crystal	space group	theory	result
CaAl2F8	No. 15	r²SCAN	ratio of bulk modulus to shear modulus 1.85; speed of longitudinal sound waves 5.22 km/s; shear wave velocity 2.93 km/s; mean sound speed 3.26 km/s; Debye temp. 420 K; minimum phonon thermal conductivity 1.2 W/m·K
Cs2RbBr3	No. 164	HSE06	calculated minimum direct energy gap 5.54 eV; bandgap calculated with spin–orbit coupling (SOC) 5.36 eV; calculated smallest same-k valence-to-conduction gap with SOC 5.36 eV
PtAu4Zn5	P4/mmm	r²SCAN	5d-projected local density of states at the Fermi level per eV per platinum atom 0.36; 5d-projected local density of states at the Fermi level per eV per gold atom 0.057; 3d-projected local density of states at the Fermi level per eV per zinc atom 0.005
Y6Au5Ga	No. 71	r²SCAN	elastic stiffness constant C11 138 GPa; elastic stiffness constant C12 70.0 GPa; elastic stiffness constant C13 62.0 GPa; elastic stiffness constant C22 131 GPa; elastic stiffness constant C23 69.3 GPa; elastic stiffness constant C33 139 GPa
Sr3Mn2O5Cl2	No. 139	r²SCAN+U	ε″ (interband, 0.5 eV) 3.5; ε″ (interband, 0.75 eV) 5.3; ε″ (interband, 1 eV) 4.2; ε″ (interband, 1.25 eV) 1.3; ε″ (interband, 1.5 eV) 0.11; ε″ (interband, 2 eV) 2.3
SnVBr4	P2/m	r²SCAN+U+rVV10	in-plane hole mass 2.0 mₑ; valence band DOS mass 1.6 mₑ; valence band effective density of states Nv at 300 K 5.1e+19 cm^-3; separation of the two highest valence bands in the VBM spin channel 0.58 eV; energy separation between the spin-up and spin-down valence-band maxima 0.56 eV
NaTcCl4	No. 2	r²SCAN+rVV10	in-plane electron effective mass 11 mₑ; n-type DOS effective mass 9.2 mₑ; effective DOS Nc (T = 300 K) 7e+20 cm^-3; energy separation to the next conduction band of the same spin 0.83 eV; hole effective mass mp* 4.6 mₑ; in-plane hole mass 4.6 mₑ
BaAu3Al4	No. 123	r²SCAN	ε″ (interband, 0.5 eV) 52; ε″ (interband, 0.75 eV) 43; ε″ (interband, 1 eV) 34; ε″ (interband, 1.25 eV) 23; ε″ (interband, 1.5 eV) 17; ε″ (interband, 2 eV) 9.4